DFT results

PBEsol ΔSCF on r²SCAN+rVV10 geometries gives a surface Zr atom (bonded to 6 O, and to N of the adsorbate; 1.5 Å below the adsorbate-free surface's top heavy atom) beside the adsorbed product of the step O-Zr(NMe2)3* + H2O → O-Zr(NMe2)2(OH)* + HNMe2 (earlier: Zr(NMe2)4 binds at O-H and loses NMe2 as HNMe2) on surface-hydroxylated m-ZrO₂(1̄11) (4.5 OH_br/nm²) (surface coverage 0.75 nm⁻²) (remark: its lab check passed, but had no case like this; the product may have lower forms; less sure for a transition metal in a compound) a binding energy offset of the zirconium 3d5/2 photoemission peak from the substrate's own peak of -0.09 eV.

ωB97M-V/SMD//B3LYP-D4 predicts that the aqueous oxidation of the Si-H bond of Si(SiH3)(PH2)(OH)-H (a cluster model of silicon with phosphorus) by peracetic acid (3 further explicit waters, etchant at 1 mol/L, multistep oxidation) (remark: this method missed its lab check) has a Gibbs free energy of activation ΔG‡ at 25 °C for the greatest climb from the reactants or any previously reached minimum of 117.3 kJ/mol, a log10 of the per-bond transition state theory rate in s⁻¹ at 25 °C in 1 M etchant of -7.8 and a common logarithm of the per-bond second-order rate constant k_2 in L mol⁻¹ s⁻¹ (Eyring theory, 25 °C, infinite dilution) of -7.8.

LAK predicts that Hf₂GaSb₃ in #115 (r2SCAN-optimized geometry) has a ρλ along the a axis at constant λ of 15.2 ×10⁻¹⁶ Ω m², a ρ₀λ product along c (constant mean free path approximation) of 73.8 ×10⁻¹⁶ Ω m² and a resistivity-mean free path product ρλ in the constant-λ approximation (from the orientationally averaged conductivity) of 20.7 ×10⁻¹⁶ Ω m².

HSE06-D3(BJ)//r²SCAN+rVV10 gives the etch step (*Si)GeH3 → *SiH + GeH2(g) (GeH2 leaving) on Si(111) with one H bonded to every outermost Si atom (surface area of 1.15 nm² per cell) (remark: r2SCAN+rVV10 missed its lab check on barriers; a lower path may exist; the products lie above the transition state; the saddle covers only part of the step) an E_a of 1.52 eV and an effective barrier including desorption, defined as the largest rise from any state to a later state of 2.34 eV.

transition-state theory on rev-vdW-DF2//r²SCAN+rVV10 predicts that the reaction AsH2C(CH3)3(g) → AsHC(CH3)3* + H* (dissociative adsorption; AsHC(CH3)3 goes to the Ga atom and H to the As atom) at a threefold atom at the trench's edge and the dimer atom that it bears (bare Ga and bare As) on adsorbate-free GaAs(001)-β2(2×4) (A = 2.55 nm² per surface cell) (remark: r2SCAN+rVV10 missed its lab check on barriers) has a log10 of the surface reaction rate constant in s⁻¹, starting from the adsorbed state, at 400 °C of 5.8, a log10 of the surface reaction rate constant in s⁻¹, starting from the adsorbed state, at 550 °C of 7.1 and a log10 of the surface reaction rate constant in s⁻¹, starting from the adsorbed state, at 700 °C of 8.0.

PBE0-D3(BJ)//ωB97X-D3(BJ) predicts that the reaction RuHF₂(g) → RuHF(g) + F(g) (remark: not checked against measurements; a ground state's spin is unsure) has a bond cleavage energy at 0 K of 4.75 eV.

DFT-r2SCAN predicts that C on Al's site in GaAl7N8 in Cm (an ordered alloy, on the 4b site with 4 N neighbours at a mean 1.89 Å) has a shortest C–N separation, defect charge +1 of 1.56 Å, a Δr(C) from the lattice site, q = +1 of 0.02 Å, a shortest C–N separation, defect charge 0 of 1.48 Å, a Δr(C) from the lattice site, q = 0 of 0.61 Å, a shortest C–N separation, defect charge -1 of 1.56 Å and a Δr(C) from the lattice site, q = -1 of 0.99 Å.

r²SCAN with HSE06 band edges predicts that a substitutional boron impurity at the oxygen site in wurtzite beryllium oxide in #186 (remark: an unsure finite-size correction; may be too deep; the host's gap may be too narrow) has an E(5+/3+) - E_VBM of 1.96 eV, an E_CBM - E(5+/3+) of 7.60 eV, an E(3+/2+) - E_VBM of 3.79 eV and an E_CBM - E(3+/2+) of 5.78 eV.

a mean-field microkinetic model on r²SCAN+rVV10//rev-vdW-DF2 (worse than guessing on published processes) gives thermal ALD of IrAl on Al/Ir-terminated IrAl(110) from Ir(C2H4)2Cp, then Al(CH3CH(CH2)CH3)3 (doses: 10 Pa for 2 s then 100 Pa for 10 s, with 5 s purges) (remark: this model missed its lab check; the model has no sink for the precursor's carbon, so any that stays limits growth; no growth of IrAl, with solid C favoured; that may be false, as this functional puts deposition too far uphill; not yet steady) a net Al atom uptake per ALD cycle at 100 °C of 0.00 atoms/nm², a net Ir atom uptake per ALD cycle at 100 °C of 0.00 atoms/nm², a net Al atom uptake per ALD cycle at 300 °C of 0.057 atoms/nm², a net Ir atom uptake per ALD cycle at 300 °C of 0.00 atoms/nm², a net Al atom uptake per ALD cycle at 400 °C of 0.040 atoms/nm² and a net Ir atom uptake per ALD cycle at 400 °C of 0.00 atoms/nm².

r²SCAN-D4//ωB97X-D3(BJ) gives the gas-phase dissociative ionization e⁻ + AsCl2(OtBu) → AsCl(OtBu) + Cl⁺ + 2 e⁻ (remark: not checked against measurements) a thermochemical threshold at 0 K of 16.35 eV.

ωB97M-V//ωB97X-D3(BJ) gives ZrCl₄(AsH₃)⁻(g) → ZrCl₄⁻(g) + AsH₃(g) (remark: not checked against measurements) a dissociation energy D_0 of 0.23 eV.

DD-PBE0 on HSE06 geometries predicts that a substitutional gold impurity at the hafnium site in monoclinic hafnium oxide (0 charge state, S = 1/2, symmetry close to C1) (remark: this charge is never the stable one) has a combined contribution of all gold atoms to the net spin magnetisation of 0.01 electrons, a combined contribution of all hafnium atoms to the net spin magnetisation of -0.03 electrons and a combined contribution of all oxygen atoms to the net spin magnetisation of 1.02 electrons.

DFT-HSE06 predicts that an intact N₂ molecule in the interstitial space of amorphous In–Ga–Zn oxide (In/Ga/Zn = 2/1/1) (E_F = E_C, N₂ gas reference, site bordering a void, molecular N₂ for q = 0, one N without metal bonds, the other with N–Zn bond length 2.43 Å) (remark: a learned potential made the glass; not checked against measurements; without dispersion; one site in one model) has a formation energy at charge 0 of 0.54 eV.

DFT-r2SCAN predicts that sodium thallide (NaTl) in #194 (r2SCAN-optimized geometry) has a G/A (ballistic) across (0001) of 0.0485 ×10¹⁵ S/m², a G/A (ballistic) across (101̄0) of 0.151 ×10¹⁵ S/m², a G/A (ballistic) across (112̄0) of 0.157 ×10¹⁵ S/m² and a G/A (ballistic) across (101̄1) of 0.141 ×10¹⁵ S/m².

RPBE on r²SCAN+rVV10 geometries predicts that Pt adatom on free-standing single-layer 1H-MoS₂ under 6% biaxial tensile strain, with one S vacancy in the top face and one in the bottom face as close as possible (remark: not checked against measurements; this method shows no barrier at that structure) has a ΔE‡ for passage through the sheet from the most stable site of -0.05 eV.

BEEF-vdW on rev-vdW-DF2 geometries gives an ordered monolayer of the carboxylic acid C12H24O2 (R-COOH → RCOO* + ½ H2, R = undecyl) on clean Cu(111) (packing density 4.55 molecules/nm², 1 per supercell) (remark: not checked against measurements) a ΔE_rxn per molecule (vs uncoated surface + gas, negative if favourable) of -1.11 eV and a work function of the surface without the monolayer of 4.98 eV.